Q: What does MACE-MPA-0+D3(BJ) (machine-learned potential) give for NaTaSO2 in P4/mmm, no. 123 (-1% (110) biaxial strain)?
A: The energy relative to the unstrained structure is 2.459 meV per atom and the avg. in-plane stress (+ = tension) is -2.592 GPa.

Task: estimate the PET-OMat-S (machine-learned potential) result for cubic SrNbO3 (+2% uniaxial deformation along [001], cell otherwise fixed).
Answer: energy relative to the unstrained structure 5.038 meV per atom and axial stress under uniaxial loading (tensile positive) 5.729 GPa

Task: estimate the PBEsol result for Li8GeO6 in R-3 (-0.8% biaxial strain in the (0001) plane).
Answer: energy relative to the unstrained structure 1.000 meV per atom and avg. in-plane stress (+ = tension) -1.929 GPa

Task: estimate the PET-OMat-S (machine-learned potential) result for ordered Sn0.75Si0.25C in P-43m, no. 215 (+0.5% (001) biaxial strain).
Answer: energy relative to the unstrained structure 0.583 meV per atom and avg. in-plane stress (+ = tension) 1.255 GPa

Q: What does PET-OMat-S (machine-learned potential) give for KLaTi2O6 (potassium lanthanum titanium oxide) in I-42m, no. 121 (+1.5% (001) biaxial strain)?
A: The energy relative to the unstrained structure is 4.920 meV per atom and the avg. in-plane stress (+ = tension) is 4.229 GPa.

Q: What does BKS (force field) give for SiO2 in P6222 (+0.5% uniaxial strain along [1-100])?
A: The energy relative to the unstrained structure is 0.145 meV per atom and the axial stress under uniaxial loading (tensile positive) is 0.678 GPa.

Task: estimate the r2SCAN result for A15 V3Si in Pm-3n (+0.5% biaxial strain in the (001) plane).
Answer: energy relative to the unstrained structure -0.134 meV per atom and avg. in-plane stress (+ = tension) 0.516 GPa

Q: What does PET-OMAD-S (machine-learned potential) give for a free-standing 2D crystal of ordered W0.5Mo0.5S2 (uniaxially strained in-plane by +0.75%, normal to a shortest lattice vector)?
A: The energy relative to the unstrained structure is 0.612 meV per atom and the 2D uniaxial stress σ (positive in tension) is 0.921 N/m.

Task: estimate the LDA result for TiAsCl in P3m1 (+3% biaxial strain in the (0001) plane).
Answer: energy relative to the unstrained structure 13.28 meV per atom and avg. in-plane stress (+ = tension) 3.643 GPa

Q: What does PET-OMAD-S (machine-learned potential) give for CaNb2O6 (calcium niobium oxide) in P4_2/mnm, no. 136 (-3.6% (001) biaxial strain)?
A: The energy relative to the unstrained structure is 31.94 meV per atom and the avg. in-plane stress (+ = tension) is -11.76 GPa.

Task: estimate the r2SCAN result for Rb3TaO8 (rubidium tantalum oxide) in I-42m, no. 121 (+1.2% uniaxial deformation along [100]).
Answer: energy relative to the unstrained structure 0.454 meV per atom and axial stress under uniaxial loading (tensile positive) 0.828 GPa

Task: estimate the r2SCAN result for Al3B5N8 in Cm, no. 8 (+2% uniaxial deformation along [100]).
Answer: energy relative to the unstrained structure 4.500 meV per atom and axial stress under uniaxial loading (tensile positive) 9.832 GPa

Task: estimate the PET-OMat-S (machine-learned potential) result for ordered Fe2Sb0.5As0.5 in P4mm, no. 99 (-1.2% (110) biaxial strain).
Answer: energy relative to the unstrained structure 2.446 meV per atom and avg. in-plane stress (+ = tension) -2.290 GPa

Q: What does r2SCAN give for AgAuF4 (silver gold fluoride) in I4/mcm, no. 140 (-2% (001) biaxial strain)?
A: The energy relative to the unstrained structure is 2.561 meV per atom and the avg. in-plane stress (+ = tension) is -1.125 GPa.

Q: What does LDA give for MgBeO2 (magnesium beryllium oxide) in P3m1, no. 156 (+1.5% uniaxial deformation along [1-100], cell otherwise fixed)?
A: The energy relative to the unstrained structure is 1.417 meV per atom and the axial stress under uniaxial loading (tensile positive) is 3.238 GPa.

Q: What does MACE-MPA-0 (machine-learned potential) give for WC-type NbN (-1.6% (0001) biaxial strain)?
A: The energy relative to the unstrained structure is 13.94 meV per atom and the avg. in-plane stress (+ = tension) is -13.14 GPa.